| crystal | space group | system | functional | mean atomic volume [Å³ per atom] |
|---|---|---|---|---|
| In2GaAlN4 | P-42m | -2% biaxial strain in the (001) plane | DFT-r2SCAN | 12.9 |